Computed values

According to r²SCAN+D4, Zr2TiO3S3 (P31m) has a volume of 16 Å³/atom.

At the r²SCAN+U level, CaCoF4 (I41/a) shows a volume of 13 Å³/atom.

According to HSE, LuPbLiF₆ (P6̄) has a volume of 13 Å³/atom.

According to r²SCAN, tetragonal GdFe<sub>2</sub>Ge<sub>2</sub> (I4/mmm, #139) has a volume of 17 Å³/atom.

According to r²SCAN+D3, monoclinic HgAuSCl (P2<sub>1</sub>/m, #11) has a volume of 26 Å³/atom.

According to r²SCAN, cubic BaPtAs (P2<sub>1</sub>3, #198) has a volume of 26 Å³/atom.

At the r²SCAN level, monoclinic Be<sub>2</sub>AlF<sub>7</sub> (C2/m, #12) shows a volume of 14 Å³/atom.

At the r²SCAN+U level, tetragonal Cr<sub>2</sub>SiO<sub>6</sub> (P4<sub>2</sub>/mnm, #136) shows a volume of 9 Å³/atom.

At the r²SCAN+rVV10 level, In3SbSeS2 (Pmm2) shows a volume of 30 Å³/atom.

At the r²SCAN level, monoclinic SrCaEuO<sub>3</sub> (C2/c, #15) shows a volume of 16 Å³/atom.

At the r²SCAN level, monoclinic WFeP<sub>2</sub> (P2<sub>1</sub>/m, #11) shows a volume of 14 Å³/atom.

At the r²SCAN level, tetragonal Ba<sub>3</sub>Lu<sub>2</sub>O<sub>5</sub>S (P4/mmm, #123) shows a volume of 19 Å³/atom.